Computed values

1. trigonal ordered Mg0.5Hg0.25Zn0.25Te (P3m1, trigonal): mBEEF theoretical energy gap 0.83 eV
2. monoclinic Mn6ZnSn (Pm, monoclinic), at 4 GPa: HSE theoretical energy gap 0.00 eV
3. tetragonal VRh8 (I4/mmm, tetragonal): r²SCAN+SOC theoretical energy gap 0.00 eV
4. tetragonal La2Mn3ZnSi4 (P-4m2, tetragonal): PBEsol+DMFT theoretical energy gap 0.00 eV
5. RuIn3 (P42/mnm), +1.5% biaxial strain in the (110) plane, other dimensions held: HSE theoretical energy gap 0.58 eV
6. trigonal TaMoSSe3 (P3m1, trigonal): rev-vdW-DF2 theoretical energy gap 0.00 eV
7. triclinic C6H4F4Br2P2 (P-1, triclinic), at 3 GPa: HSE06+D3 theoretical energy gap 3.27 eV
8. tetragonal V5Ru2Fe (I4/mmm, tetragonal), +2% uniaxial strain along [001], other dimensions held: mBEEF theoretical energy gap 0.00 eV
9. Nb2VSe4Te2 (P3m1): HSE theoretical energy gap 0.00 eV
10. orthorhombic C8O4Se2 (Pnnm, orthorhombic), at 0.5 GPa: HSE06+D3 theoretical energy gap 2.15 eV
11. monoclinic ordered GaP0.5As0.5 (Cm, monoclinic), +2% biaxial strain in the (010) plane: GW (G₀W₀@r²SCAN) theoretical energy gap 1.75 eV; vs expt.: unstrained GaP0.5As0.5 (alloy, F-43m): band gap = 2.05 eV
12. Ag3SbO4 (C2/c): HSEsol theoretical energy gap 0.72 eV
13. orthorhombic Cs2Na2HfSe4 (C222, orthorhombic): HSE theoretical energy gap 3.42 eV
14. hexagonal NbAu2 (P6/mmm, hexagonal): DFT-LDA theoretical energy gap 0.00 eV
15. monoclinic As4Te5 (P2_1/m, monoclinic), at 1.5 GPa: rev-vdW-DF2 theoretical energy gap 0.00 eV
16. tetragonal Ga5H9 (I4mm, tetragonal), at 2 GPa: r²SCAN+D3(BJ) theoretical energy gap 2.20 eV
17. trigonal ordered Mg0.5Zn0.5Se0.75Te0.25 (P3m1, trigonal): HSE theoretical energy gap 1.69 eV
18. KNaPH (P3m1), +1.5% uniaxial strain along [11-20]: AM05 theoretical energy gap 1.12 eV
19. hexagonal Sr3Sb2P (P-62m, hexagonal), +1.2% shear strain between [1-100] and [11-20]: GGA-PBEsol theoretical energy gap 0.00 eV
20. orthorhombic Ca2Pd2Al (Fdd2, orthorhombic): GGA-PBEsol theoretical energy gap 0.00 eV
21. trigonal RhSn4 (P3_121, trigonal), at 1 GPa: GGA-PBEsol theoretical energy gap 0.00 eV
22. triclinic C10H6F6N2O2 (P-1, triclinic), at 4 GPa: HSE06+D3(BJ) theoretical energy gap 3.84 eV
23. rhombohedral NbMoCo10 (R-3, rhombohedral): r²SCAN theoretical energy gap 0.00 eV
24. monoclinic Al2V3Mo2 (C2/m, monoclinic), on the lattice of Hf2V3Mo2: GGA-PBEsol theoretical energy gap 0.00 eV